DFT results

With LAK on r2SCAN geometries, we obtain for crystalline InGaZnO4 (R3m) at a substitutional Be doping level of 1.4×10²¹/cm³ (Zn-site fraction 11.1%) (periodically doped crystal, Ga and Zn segregated by layer, neutral dopants, cell held at the pristine r2SCAN size and shape, no spin-orbit interaction) (remark: not checked against measurements) a change in VBM energy due to doping, with the host atom cores as reference of -0.073 eV, a valence-band-edge spectral weight after doping of 82 %, a percentage contribution of beryllium to the valence band maximum (VBM) of 0.1 %, a shift of the conduction band minimum on doping, referenced to the host atomic cores of 0.010 eV, an unfolded spectral weight of the conduction band minimum of 100 % and a Be-projected weight of the conduction-band edge of 0.6 %.
With r2SCAN meta-GGA, we obtain for heavily Si-doped ZnO (P6₃mc) at a doping level of 5.9×10²⁰ cm⁻³ (1.39% of Zn replaced) (periodic dopants in the neutral charge state, lattice vectors of the r2SCAN-relaxed undoped host, spin-orbit effects omitted) (remark: not checked against measurements) a change in VBM energy due to doping, with the host atom cores as reference of -0.015 eV, a valence-band-edge spectral weight after doping of 92 %, a percentage contribution of silicon to the valence band maximum (VBM) of 0.0 %, a shift of the conduction band minimum on doping, referenced to the host atomic cores of -0.068 eV, an unfolded spectral weight of the conduction band minimum of 98 % and a Si-projected weight of the conduction-band edge of 0.5 %.
With r2SCAN meta-GGA, we obtain for SiGe (F-43m) with Tl replacing 3.12% of the Si atoms (7.3×10²⁰ cm⁻³) (chemically ordered alloy, periodic neutral impurities, r2SCAN lattice of the undoped host, spin-orbit coupling neglected) (remark: not checked against measurements) a change in VBM energy due to doping, with the host atom cores as reference of 0.205 eV, a valence-band-edge spectral weight after doping of 84 %, a percentage contribution of thallium to the valence band maximum (VBM) of 6.5 %, a shift of the conduction band minimum on doping, referenced to the host atomic cores of 0.051 eV, an unfolded spectral weight of the conduction band minimum of 97 % and a Tl-projected weight of the conduction-band edge of 1.1 %.
Calculations on InGaZnO4 (space group R3m) with 6.25% Nb substitution on the Ga sublattice (7.7×10²⁰ cm⁻³) (gallium and zinc occupying different crystal layers, neutral dopant superlattice, r2SCAN cell parameters of the undoped host, site symmetry m (Cs), SOC excluded) with r2SCAN meta-GGA (remark: not checked against measurements; another form is close in energy, and other methods may prefer it) yield a change in VBM energy due to doping, with the host atom cores as reference of -0.029 eV, a valence-band-edge spectral weight after doping of 95 %, a percentage contribution of niobium to the valence band maximum (VBM) of 0.1 %, a valence-band-edge spin splitting ΔEv (minority − majority) of 0.003 eV, a shift of the conduction band minimum on doping, referenced to the host atomic cores of 0.025 eV and an unfolded spectral weight of the conduction band minimum of 98 %.
Calculations on Ia-3 In2O3 with 4.8×10²⁰ Sn atoms/cm³ occupying 1.56% of the In positions (neutral impurity under periodic boundary conditions, site surrounded by 6 O, site-symmetry group -3, cell held at the undoped r2SCAN lattice, without spin-orbit coupling) with r2SCAN meta-GGA (remark: not checked against measurements; another form is close in energy, and other methods may prefer it) yield a change in VBM energy due to doping, with the host atom cores as reference of -0.016 eV, a valence-band-edge spectral weight after doping of 96 %, a percentage contribution of tin to the valence band maximum (VBM) of 0.0 %, a shift of the conduction band minimum on doping, referenced to the host atomic cores of -0.048 eV, an unfolded spectral weight of the conduction band minimum of 99 % and a Sn-projected weight of the conduction-band edge of 1.2 %.
Calculations on SiGe (F-43m) with P replacing 3.7% of the Ge atoms (8.7×10²⁰ cm⁻³) (chemically ordered alloy, periodic neutral impurities, r2SCAN lattice of the undoped host, spin-orbit coupling neglected) with r2SCAN meta-GGA (remark: not checked against measurements) yield a change in VBM energy due to doping, with the host atom cores as reference of -0.064 eV, a valence-band-edge spectral weight after doping of 98 %, a percentage contribution of phosphorus to the valence band maximum (VBM) of 1.1 %, a shift of the conduction band minimum on doping, referenced to the host atomic cores of -0.081 eV, an unfolded spectral weight of the conduction band minimum of 97 % and a P-projected weight of the conduction-band edge of 4.1 %.
Calculations on bulk Ge (Fd-3m) containing N_Ge defects at a site fraction of 1.56% (6.8×10²⁰ cm⁻³) (neutral dopants in a periodic supercell, undoped r2SCAN lattice parameters, without SOC, CBM taken at L) with LAK on r2SCAN geometries (remark: not checked against measurements) yield a change in VBM energy due to doping, with the host atom cores as reference of -0.066 eV, a valence-band-edge spectral weight after doping of 93 % and a percentage contribution of nitrogen to the valence band maximum (VBM) of 1.7 %.
Calculations on 2H-MoS2 (P63/mmc) with Ta on 4.17% of the Mo sites (7.7×10²⁰ cm⁻³) (bulk layered crystal, periodic array of neutral dopants, at the undoped r2SCAN+rVV10 lattice, no spin-orbit coupling) with LAK on r2SCAN+rVV10 geometries (remark: not checked against measurements) yield a change in VBM energy due to doping, with the host atom cores as reference of 0.078 eV, a valence-band-edge spectral weight after doping of 96 %, a percentage contribution of tantalum to the valence band maximum (VBM) of 2.2 %, a shift of the conduction band minimum on doping, referenced to the host atomic cores of 0.034 eV, an unfolded spectral weight of the conduction band minimum of 96 % and a Ta-projected weight of the conduction-band edge of 0.3 %.
With TASK on r2SCAN geometries, we obtain for InGaZnO4 (space group R3m) with 6.25% Si substitution on the In sublattice (7.7×10²⁰ cm⁻³) (periodically doped crystal, Ga and Zn segregated by layer, neutral dopants, cell held at the pristine r2SCAN size and shape, no spin-orbit interaction) (remark: not checked against measurements) a change in VBM energy due to doping, with the host atom cores as reference of 0.009 eV, a valence-band-edge spectral weight after doping of 97 %, a percentage contribution of silicon to the valence band maximum (VBM) of 0.0 %, a shift of the conduction band minimum on doping, referenced to the host atomic cores of -0.098 eV, an unfolded spectral weight of the conduction band minimum of 99 % and a Si-projected weight of the conduction-band edge of 0.9 %.
Calculations on 4H-SiC (P63mc) with Te on 2.78% of the Si sites (1.3×10²¹ cm⁻³) (periodic array of neutral dopants, site beside 4 C (quasi-cubic), at the undoped r2SCAN lattice, site symmetry m, no spin-orbit coupling) with LAK on r2SCAN geometries (remark: not checked against measurements; another form is close in energy, and other methods may prefer it) yield a change in VBM energy due to doping, with the host atom cores as reference of -0.049 eV, a valence-band-edge spectral weight after doping of 97 % and a percentage contribution of tellurium to the valence band maximum (VBM) of 0.9 %.
Calculations on Ia-3 In2O3 with 9.5×10²⁰ Zr atoms/cm³ occupying 3.12% of the In positions (neutral impurity under periodic boundary conditions, site surrounded by 6 O, site-symmetry group 2, cell held at the undoped r2SCAN lattice, without spin-orbit coupling) with r2SCAN meta-GGA (remark: not checked against measurements; another form is close in energy, and other methods may prefer it) yield a change in VBM energy due to doping, with the host atom cores as reference of -0.052 eV, a valence-band-edge spectral weight after doping of 95 %, a percentage contribution of zirconium to the valence band maximum (VBM) of 0.1 %, a shift of the conduction band minimum on doping, referenced to the host atomic cores of 0.048 eV, an unfolded spectral weight of the conduction band minimum of 97 % and a Zr-projected weight of the conduction-band edge of 0.5 %.
With TASK on r2SCAN geometries, we obtain for InP (F-43m) with Si replacing 3.12% of the In atoms (6.1×10²⁰ cm⁻³) (neutral dopant repeated periodically, cell clamped at the dopant-free r2SCAN+rVV10 lattice, SO coupling ignored) (remark: not checked against measurements) a change in VBM energy due to doping, with the host atom cores as reference of -0.062 eV, a valence-band-edge spectral weight after doping of 96 %, a percentage contribution of silicon to the valence band maximum (VBM) of 0.3 %, a shift of the conduction band minimum on doping, referenced to the host atomic cores of -0.162 eV, an unfolded spectral weight of the conduction band minimum of 87 % and a Si-projected weight of the conduction-band edge of 3.9 %.
Calculations on GaAs (F-43m) with Zn on 6.25% of the Ga sites (1.4×10²¹ cm⁻³) (periodic array of neutral dopants, at the undoped r2SCAN lattice, no spin-orbit coupling) with LAK on r2SCAN geometries (remark: not checked against measurements) yield a change in VBM energy due to doping, with the host atom cores as reference of 0.141 eV, a valence-band-edge spectral weight after doping of 97 %, a percentage contribution of zinc to the valence band maximum (VBM) of 3.4 %, a shift of the conduction band minimum on doping, referenced to the host atomic cores of 0.121 eV, an unfolded spectral weight of the conduction band minimum of 97 % and a Zn-projected weight of the conduction-band edge of 1.4 %.
Calculations on crystalline InGaZnO4 (R3m) at a substitutional Si doping level of 1.4×10²¹/cm³ (In-site fraction 11.1%) (periodically doped crystal, Ga and Zn segregated by layer, neutral dopants, cell held at the pristine r2SCAN size and shape, no spin-orbit interaction) with LAK on r2SCAN geometries (remark: not checked against measurements) yield a change in VBM energy due to doping, with the host atom cores as reference of 0.020 eV, a valence-band-edge spectral weight after doping of 96 %, a percentage contribution of silicon to the valence band maximum (VBM) of 0.0 %, a shift of the conduction band minimum on doping, referenced to the host atomic cores of -0.114 eV, an unfolded spectral weight of the conduction band minimum of 98 % and a Si-projected weight of the conduction-band edge of 1.7 %.
Calculations on SiGe (F-43m) with In on 6.25% of the Si sites (1.5×10²¹ cm⁻³) (ordered alloy, periodic array of neutral dopants, at the undoped r2SCAN lattice, no spin-orbit coupling) with HSE06 on r2SCAN geometries (remark: not checked against measurements) yield a change in VBM energy due to doping, with the host atom cores as reference of 0.275 eV, a valence-band-edge spectral weight after doping of 87 %, a percentage contribution of indium to the valence band maximum (VBM) of 7.5 %, a shift of the conduction band minimum on doping, referenced to the host atomic cores of 0.082 eV, an unfolded spectral weight of the conduction band minimum of 97 % and an In-projected weight of the conduction-band edge of 2.9 %.
With TASK on r2SCAN geometries, we obtain for SiGe (F-43m) with Ga replacing 3.7% of the Ge atoms (8.7×10²⁰ cm⁻³) (chemically ordered alloy, periodic neutral impurities, r2SCAN lattice of the undoped host, spin-orbit coupling neglected) (remark: not checked against measurements) a change in VBM energy due to doping, with the host atom cores as reference of 0.144 eV, a valence-band-edge spectral weight after doping of 95 %, a percentage contribution of gallium to the valence band maximum (VBM) of 4.9 %, a shift of the conduction band minimum on doping, referenced to the host atomic cores of 0.070 eV, an unfolded spectral weight of the conduction band minimum of 99 % and a Ga-projected weight of the conduction-band edge of 1.2 %.
Calculations on hexagonal ZnO (P63mc) with Br substituting for 6.25% of the O atoms (2.6×10²¹ cm⁻³) (periodic dopants in the neutral charge state, lattice vectors of the r2SCAN-relaxed undoped host, spin-orbit effects omitted) with LAK on r2SCAN geometries (remark: not checked against measurements) yield a change in VBM energy due to doping, with the host atom cores as reference of 0.009 eV, a valence-band-edge spectral weight after doping of 80 %, a percentage contribution of bromine to the valence band maximum (VBM) of 0.6 %, a shift of the conduction band minimum on doping, referenced to the host atomic cores of -0.003 eV, an unfolded spectral weight of the conduction band minimum of 92 % and a Br-projected weight of the conduction-band edge of 1.6 %.
Calculations on tetragonal SnO2 (P42/mnm) with 6.25% of the Sn atoms replaced by Mo (1.7×10²¹ cm⁻³) (periodic dopants in the neutral charge state, lattice vectors of the r2SCAN-relaxed undoped host, spin-orbit effects omitted) with HSE06 on r2SCAN geometries (remark: not checked against measurements) yield a change in VBM energy due to doping, with the host atom cores as reference of 0.016 eV, a valence-band-edge spectral weight after doping of 100 %, a percentage contribution of molybdenum to the valence band maximum (VBM) of 0.0 %, a valence-band-edge spin splitting ΔEv (minority − majority) of 0.012 eV, a shift of the conduction band minimum on doping, referenced to the host atomic cores of 0.230 eV and an unfolded spectral weight of the conduction band minimum of 94 %.
With LAK on r2SCAN geometries, we obtain for β-Ga2O3 (C2/m) with Zr on 8.33% of the Ga sites (3.2×10²¹ cm⁻³) (periodic array of neutral dopants, site beside 6 O, at the undoped r2SCAN lattice, no spin-orbit coupling) (remark: not checked against measurements) a change in VBM energy due to doping, with the host atom cores as reference of -0.146 eV, a valence-band-edge spectral weight after doping of 91 %, a percentage contribution of zirconium to the valence band maximum (VBM) of 0.2 %, a shift of the conduction band minimum on doping, referenced to the host atomic cores of 0.141 eV, an unfolded spectral weight of the conduction band minimum of 91 % and a Zr-projected weight of the conduction-band edge of 1.9 %.
With r2SCAN meta-GGA, we obtain for crystalline InGaZnO4 (R3m) at a substitutional Sn doping level of 3.1×10²¹/cm³ (Zn-site fraction 25%) (periodically doped crystal, Ga and Zn segregated by layer, neutral dopants, cell held at the pristine r2SCAN size and shape, no spin-orbit interaction) (remark: not checked against measurements) a change in VBM energy due to doping, with the host atom cores as reference of -0.390 eV, a valence-band-edge spectral weight after doping of 67 % and a percentage contribution of tin to the valence band maximum (VBM) of 0.4 %.
Calculations on SiGe (F-43m) with In replacing 1.56% of the Ge atoms (3.7×10²⁰ cm⁻³) (chemically ordered alloy, periodic neutral impurities, r2SCAN lattice of the undoped host, spin-orbit coupling neglected) with r2SCAN meta-GGA (remark: not checked against measurements) yield a change in VBM energy due to doping, with the host atom cores as reference of 0.106 eV, a valence-band-edge spectral weight after doping of 89 %, a percentage contribution of indium to the valence band maximum (VBM) of 4.6 %, a shift of the conduction band minimum on doping, referenced to the host atomic cores of 0.027 eV, an unfolded spectral weight of the conduction band minimum of 99 % and an In-projected weight of the conduction-band edge of 0.5 %.
With LAK on r2SCAN geometries, we obtain for P63mc 4H-SiC with 0.781% substitution of Si by Al (3.8×10²⁰ cm⁻³) (dopants: neutral and periodic, site: hexagonal, neighbors: 4 C, lattice: undoped r2SCAN, site symmetry: 3m, SOC: off) (remark: not checked against measurements; another form is close in energy, and other methods may prefer it) a change in VBM energy due to doping, with the host atom cores as reference of 0.061 eV, a valence-band-edge spectral weight after doping of 82 %, a percentage contribution of aluminum to the valence band maximum (VBM) of 1.5 %, a shift of the conduction band minimum on doping, referenced to the host atomic cores of 0.017 eV, an unfolded spectral weight of the conduction band minimum of 99 % and an Al-projected weight of the conduction-band edge of 0.2 %.
With LAK on r2SCAN geometries, we obtain for InAs (F-43m) with C replacing 1.56% of the In atoms (2.8×10²⁰ cm⁻³) (neutral dopant repeated periodically, cell clamped at the dopant-free r2SCAN+rVV10 lattice, SO coupling ignored) (remark: not checked against measurements; its carriers are neither clearly free nor bound) a change in VBM energy due to doping, with the host atom cores as reference of -0.009 eV, a valence-band-edge spectral weight after doping of 97 % and a percentage contribution of carbon to the valence band maximum (VBM) of 0.2 %.
Calculations on bulk Si (Fd-3m) containing Ge_Si defects at a site fraction of 1.56% (7.7×10²⁰ cm⁻³) (periodic dopants in the neutral charge state, lattice vectors of the r2SCAN-relaxed undoped host, spin-orbit effects omitted) with r2SCAN meta-GGA (remark: not checked against measurements) yield a change in VBM energy due to doping, with the host atom cores as reference of 0.009 eV, a valence-band-edge spectral weight after doping of 100 %, a percentage contribution of germanium to the valence band maximum (VBM) of 2.5 %, a shift of the conduction band minimum on doping, referenced to the host atomic cores of 0.003 eV, an unfolded spectral weight of the conduction band minimum of 99 % and a Ge-projected weight of the conduction-band edge of 1.9 %.
With r2SCAN meta-GGA, we obtain for 3C-SiC (F-43m) with Al on 6.25% of the Si sites (3.0×10²¹ cm⁻³) (periodic array of neutral dopants, at the undoped r2SCAN lattice, no spin-orbit coupling) (remark: not checked against measurements) a change in VBM energy due to doping, with the host atom cores as reference of 0.136 eV, a valence-band-edge spectral weight after doping of 93 %, a percentage contribution of aluminum to the valence band maximum (VBM) of 3.1 %, a shift of the conduction band minimum on doping, referenced to the host atomic cores of 0.136 eV, an unfolded spectral weight of the conduction band minimum of 99 % and an Al-projected weight of the conduction-band edge of 3.3 %.
With HSE06 on r2SCAN geometries, we obtain for P63mc 4H-SiC with 1.56% substitution of C by Ga (7.6×10²⁰ cm⁻³) (dopants: neutral and periodic, site: hexagonal, neighbors: 4 Si, lattice: undoped r2SCAN, site symmetry: 3m, SOC: off) (remark: not checked against measurements; another form is close in energy, and other methods may prefer it) a change in VBM energy due to doping, with the host atom cores as reference of -0.126 eV, a valence-band-edge spectral weight after doping of 79 %, a percentage contribution of gallium to the valence band maximum (VBM) of 1.2 %, a valence-band-edge spin splitting ΔEv (minority − majority) of 0.021 eV, a shift of the conduction band minimum on doping, referenced to the host atomic cores of 0.001 eV and an unfolded spectral weight of the conduction band minimum of 97 %.
Calculations on SiGe (F-43m) with Sb replacing 3.7% of the Si atoms (8.7×10²⁰ cm⁻³) (chemically ordered alloy, periodic neutral impurities, r2SCAN lattice of the undoped host, spin-orbit coupling neglected) with HSE06 on r2SCAN geometries (remark: not checked against measurements) yield a change in VBM energy due to doping, with the host atom cores as reference of -0.042 eV, a valence-band-edge spectral weight after doping of 99 %, a percentage contribution of antimony to the valence band maximum (VBM) of 3.6 %, a shift of the conduction band minimum on doping, referenced to the host atomic cores of -0.084 eV, an unfolded spectral weight of the conduction band minimum of 99 % and a Sb-projected weight of the conduction-band edge of 4.3 %.
Calculations on the P-4m2 phase of Si3Ge in which arsenic substitutes for 12.5% of the germanium atoms (1.5×10²¹ dopants per cm³) (chemically ordered alloy, periodic neutral impurities, r2SCAN lattice of the undoped host, spin-orbit coupling neglected) with LAK on r2SCAN geometries (remark: not checked against measurements) yield a change in VBM energy due to doping, with the host atom cores as reference of -0.111 eV, a valence-band-edge spectral weight after doping of 98 %, a percentage contribution of arsenic to the valence band maximum (VBM) of 2.6 %, a shift of the conduction band minimum on doping, referenced to the host atomic cores of -0.218 eV, an unfolded spectral weight of the conduction band minimum of 90 % and an As-projected weight of the conduction-band edge of 10 %.
With r2SCAN meta-GGA, we obtain for bulk Si (Fd-3m) containing Ge_Si defects at a site fraction of 1.85% (9.2×10²⁰ cm⁻³) (periodic dopants in the neutral charge state, lattice vectors of the r2SCAN-relaxed undoped host, spin-orbit effects omitted) (remark: not checked against measurements) a change in VBM energy due to doping, with the host atom cores as reference of 0.012 eV, a valence-band-edge spectral weight after doping of 100 %, a percentage contribution of germanium to the valence band maximum (VBM) of 3.2 %, a shift of the conduction band minimum on doping, referenced to the host atomic cores of 0.005 eV, an unfolded spectral weight of the conduction band minimum of 100 % and a Ge-projected weight of the conduction-band edge of 2.0 %.
Calculations on Ge (Fd-3m) with As on 1.85% of the Ge sites (8.1×10²⁰ cm⁻³) (periodic array of neutral dopants, at the undoped r2SCAN lattice, no spin-orbit coupling, conduction band edge taken at L) with HSE06 on r2SCAN geometries (remark: not checked against measurements) yield a change in VBM energy due to doping, with the host atom cores as reference of -0.071 eV, a valence-band-edge spectral weight after doping of 99 %, a percentage contribution of arsenic to the valence band maximum (VBM) of 1.4 %, a shift of the conduction band minimum on doping, referenced to the host atomic cores of -0.159 eV, an unfolded spectral weight of the conduction band minimum of 91 % and an As-projected weight of the conduction-band edge of 5.1 %.
With TASK on r2SCAN geometries, we obtain for crystalline InGaZnO4 (R3m) at a substitutional Ce doping level of 3.1×10²¹/cm³ (Ga-site fraction 25%) (periodically doped crystal, Ga and Zn segregated by layer, neutral dopants, cell held at the pristine r2SCAN size and shape, no spin-orbit interaction) (remark: not checked against measurements; dopant states pin the Fermi level, so the carrier count is an estimate) a change in VBM energy due to doping, with the host atom cores as reference of -0.041 eV, a valence-band-edge spectral weight after doping of 88 %, a percentage contribution of cerium to the valence band maximum (VBM) of 0.4 %, a valence-band-edge spin splitting ΔEv (minority − majority) of 0.001 eV, a shift of the conduction band minimum on doping, referenced to the host atomic cores of -0.013 eV and an unfolded spectral weight of the conduction band minimum of 58 %.
Calculations on bulk Si (Fd-3m) containing Bi_Si defects at a site fraction of 0.781% (3.9×10²⁰ cm⁻³) (periodic dopants in the neutral charge state, lattice vectors of the r2SCAN-relaxed undoped host, spin-orbit effects omitted) with r2SCAN meta-GGA (remark: not checked against measurements) yield a change in VBM energy due to doping, with the host atom cores as reference of -0.014 eV, a valence-band-edge spectral weight after doping of 99 %, a percentage contribution of bismuth to the valence band maximum (VBM) of 1.5 %, a shift of the conduction band minimum on doping, referenced to the host atomic cores of -0.045 eV, an unfolded spectral weight of the conduction band minimum of 95 % and a Bi-projected weight of the conduction-band edge of 3.3 %.